Computed values

Within BEEF-vdW, ordered PuIn0.5Ga0.5 (space group P4/mmm) is found to have a near-Fermi-level density of states (DOS, window half-width ≈ 0.4 eV) of 2.417 states/eV per atom and a highest spin moment of any atom of 5.570 μB. ordered BaIrAl3.5In0.5 (space group P2/m) was studied in r²SCAN+D3(BJ) (remark: doubtful), where its near-Fermi-level density of states (DOS, window half-width ≈ 0.4 eV) equals 0.301 states/eV per atom.